DFT results

| Formula | Space group | System | Theory | Remark | Result |
|---|---|---|---|---|---|
| ZnAl2SnN4 | Pm | - | SOGGA11 | - | calculated band gap 1.0 eV |
| BaBiCuTe3 | Cmcm | - | GGA-PBEsol | - | volume 31 Å³/atom |
| ordered NbS1.5Te0.5 | - | ultrathin sheet, +1.6% uniaxial strain along a shortest lattice vector, other dimensions held | r²SCAN | - | mean distance to the nearest neighbour 2.529 Å; height between the outermost atoms 3.475 Å; shortest distance from S to its first shell of neighbours 2.459 Å; longest distance from S to its first shell of neighbours 2.492 Å |
| Li10SiP2Se12 | P42mc | -0.5% uniaxial strain along [100] | HSE | - | lattice constant c 13.27 Å; density 3.280 g/cm³; mean distance to the nearest neighbour 2.351 Å; shortest distance from P to its first shell of neighbours 2.189 Å; longest distance from P to its first shell of neighbours 2.217 Å; mean transverse strain 0.164 % |
| Cu2CdGeSeS3 | P1 | P1 order with 67% unlike pairs | HSE | - | energy relative to the Cm order with 67% unlike pairs 13.52 meV/atom |
| HfTaSTe3 | P3m1 | - | HSE06+D3(BJ) | - | formation energy -0.8 eV/atom |
| MnSeO4 | Cmcm | -2.25% biaxial strain in the (001) plane, other dimensions held | HSE | - | calculated band gap 2.8 eV |
| Sb5Se2 | I4/mmm | - | rVV10 | - | volume 30 Å³/atom |
| TiIrGa | P63/mmc | - | MACE-MPA-0 (machine-learned potential) | - | bulk modulus 161 GPa |
| Ca4HgPb2 | R-3m | - | DFT-LDA | - | calculated band gap 0.0 eV |
| WMo2S2Se2Te2 | P3m1 | P3m1 order with 4% unlike pairs | sX-LDA | doubtful: it includes the strain energy of another functional's geometry | energy relative to the P3m1 order with 0% unlike pairs -2.093 meV/atom |
| Zr3Pd4In2 | P-3m1 | at 6 GPa | DFT-LDA | - | density of states within about 0.2 eV of the Fermi level 0.532 states/eV per atom |